DFT results

rhombohedral Bi (R-3m, rhombohedral) by HSE06 + SOC → undoped carriers of each sign (300 K) 6.1e+18 per cm³, undoped carriers of each sign (600 K) 1.9e+19 per cm³, undoped carriers of each sign (900 K) 4.9e+19 per cm³